In2Ga2NSb3 [No. 156], applied [11-20]–[0001] shear of +2.4% by hybrid DFT (HSE06) → density of electronic states g(E) within roughly 0.2 eV on either side of the Fermi level 0.112 states/eV per atom, E(ε) − E(0) 1.191 meV atom⁻¹, tangential stress 0.593 GPa
Hf2GaBi3 [No. 115], -1.5% isotropic strain within the (001) plane by DFT-PBEsol → cell volume per atom 23.0 Å^3/atom
MgTiIrRh [No. 216] by DFT-PBEsol (remark: doubtful) → electrical resistivity at 300 K 11.4 μΩ-cm
Ga2Al2As3Sb [Cmm2], +1% uniaxial strain along [010] by MACE-MPA-0 (machine-learned potential) → lowest optical phonon frequency at Γ (imaginary shown as negative) 69.58 cm-1